Simulation summary

the reaction SiH3Cl* → SiH2Cl* + H* on Co/Si-terminated CoSi(100) precovered with 4.3 PF3 per nm², 1.17 nm² cell; harmonic transition-state theory on r²SCAN+rVV10//rev-vdW-DF2 (remark: the same calculation in rev-vdW-DF2 missed its lab check on clean surfaces' barriers; it may split as it lands; the slab's lower magnetic state isn't used); log10 of the forward rate constant in s⁻¹ (200 °C): 12.1; log10 of the forward rate constant in s⁻¹ (300 °C): 12.2; log10 of the forward rate constant in s⁻¹ (400 °C): 12.3
amorphous-phase WO3, reaction W-O + HCl → W-Cl + H-O of one molecule with one W-O bond, typical W–O site, d = 1.69 Å, attacked W coordinated by 5 O, leaving O coordinated by 1 W; r²SCAN+rVV10 (remark: this method missed its lab check on reaction energies; a learned potential made the glass; its cells are open ones, with large voids; the search is unsure in glasses with a metal; the attacked bond doesn't fully break); reaction energy (from the free gas and the empty glass, negative if favourable): -0.25 eV
adsorbate-free Ni(100), etch step CCl4(g) → CCl (on 4 Ni) + 3 Cl (each on 4 Ni) (CCl4 breaking its C-Cl bond), 0.96 nm² supercell; rev-vdW-DF2//r²SCAN+rVV10 (remark: not checked against measurements); reaction energy (from the separated reactants to the product): -7.63 eV
baddeleyite-type HfO2, Si–W complex (Si_Hf–W_Hf), charge -2, spin 1, about C1 symmetry, nucleus: Si with 3 O at 1.67 to 1.70 Å, part of the defect, 3.66 Å from the atom with the most spin; r²SCAN on HSE06 geometries (remark: may be spin-contaminated; the isotropic part lacks core polarization); isotropic ²⁹Si hyperfine coupling a: 803 MHz; axial ²⁹Si hyperfine coupling b (A∥ = a + 2b): 29.8 MHz